CuInSe₂ (R3m, no. 160), (112̄0) face, 4.1 Å slab; r2SCAN meta-GGA; calculated smallest direct gap 1.532 eV [expt.: bulk CuInSe2 (I-42d): band gap 1.04 eV (298 K)]
Ta₂Cr₃NbC₆ (Pmmm, no. 47); DFT (PBEsol); mean distance from Cr to its 6 nearest neighbours 2.154 Å
ZrMoSe₂Te₂ (Pm, no. 6), 2D sheet, 1-layer; rev-vdW-DF2; work function 4.99 eV
HfZr₃C₄ (Pm3̄m, no. 221); DFT (PBEsol); formation energy -0.96 eV per atom